DFT results

crystal, space group, system, theory, remark, result
orthorhombic InAl₂P₃, "Pmm2, #25", "neutral P vacancy (site 4 of 4), 24-atom cell", PBEsol+D3(BJ), doubtful, net μ_spin per cell 0.057 Bohr magnetons; largest atomic spin magnetic moment 0.011 Bohr magnetons
spinel Sc₂MnSe₄, -, "neutral Sc vacancy, 28-atom cell", PBEsol, -, net μ_spin per cell 17 Bohr magnetons; largest atomic spin magnetic moment 4.002 Bohr magnetons
MnZrO3, R3c, "Bi substituting for Mn, 1 in 8", PBE, "doubtful: the moment doesn't fit the electron count, so bands are partly filled on this k-mesh", net μ_spin per cell 4.39 Bohr magnetons; largest atomic spin magnetic moment 3.962 Bohr magnetons
CdZn2Te3, P3m1, "neutral F interstitial, 24-atom cell", HSE06, doubtful, net μ_spin per cell 0.000 Bohr magnetons; largest atomic spin magnetic moment 0.000 Bohr magnetons
Li2TaNbO6, R3, "Mo substituting for Ta, 1 in 4", PBEsol, -, net μ_spin per cell 1 Bohr magnetons
CaFCl, -, "neutral Ca vacancy (next to 6 Cl) in a sheet, 36-atom cell", PBE, doubtful, net μ_spin per cell 0.454 Bohr magnetons; largest atomic spin magnetic moment 0.227 Bohr magnetons
MnBiSbTe₄, -, "Sn atom occupying a Sb lattice site in a sheet, 1 in 4", LDA, -, net μ_spin per cell 19 Bohr magnetons; largest atomic spin magnetic moment 3.940 Bohr magnetons
triclinic Mn₄Al₁₁, "P1̄, #2", "Co atom occupying a Mn lattice site (site 1 of 2), 1 in 8", BLYP, -, net μ_spin per cell 0.000 Bohr magnetons; largest atomic spin magnetic moment 0.011 Bohr magnetons
tetragonal SiGe₂N₄, "I4̄2d, #122", "neutral Si vacancy, 28-atom cell", r2SCAN, -, net μ_spin per cell 4 Bohr magnetons
trigonal ordered Hf₀.₅Zr₀.₅S₂, "P3̄m1, #164", "neutral Zr vacancy, 24-atom cell", PBE+D3(BJ), "doubtful: the moment doesn't fit the electron count, so bands are partly filled on this k-mesh", net μ_spin per cell 0.557 Bohr magnetons; largest atomic spin magnetic moment 0.071 Bohr magnetons
K3TaNb2O9, P4mm, "neutral O vacancy (site 3 of 6), 30-atom cell", PBEsol, "doubtful: the moment doesn't fit the electron count, so bands are partly filled on this k-mesh", net μ_spin per cell 0.865 Bohr magnetons; largest atomic spin magnetic moment 0.126 Bohr magnetons
GeBi₂Te₄, -, "Cd atom occupying a Bi lattice site (site 2 of 2) in a sheet, 1 in 8", r2SCAN, doubtful, net μ_spin per cell 0.333 Bohr magnetons; largest atomic spin magnetic moment 0.027 Bohr magnetons
rhombohedral ordered CdSe₀.₂₅Te₀.₇₅, "R3m, #160", "vanadium atom occupying a Cd lattice site (site 1 of 4), 6.25% V", PBE, "doubtful: the moment doesn't fit the electron count, so bands are partly filled on this k-mesh", net μ_spin per cell 2.829 Bohr magnetons; largest atomic spin magnetic moment 2.373 Bohr magnetons
tetragonal ordered PbSe₀.₂Te₀.₈, "I4/mmm, #139", "Sb atom occupying a Pb lattice site (next to 1 Se and 5 Te), 10% Sb", LDA, doubtful, net μ_spin per cell 0.125 Bohr magnetons; largest atomic spin magnetic moment 0.034 Bohr magnetons
trigonal ZrSn₃S₄Se₄, "P3m1, #156", "Bi atom occupying a S lattice site (site 1 of 4), 1 in 12", BLYP, "doubtful: the moment doesn't fit the electron count, so bands are partly filled on this k-mesh", net μ_spin per cell 0.746 Bohr magnetons; largest atomic spin magnetic moment 0.152 Bohr magnetons
monoclinic ZrTiSi₂O₈, "Pm, #6", "N atom occupying an O lattice site (site 5 of 6), 12.5% N", PBEsol, -, net μ_spin per cell 1 Bohr magnetons; largest atomic spin magnetic moment 0.528 Bohr magnetons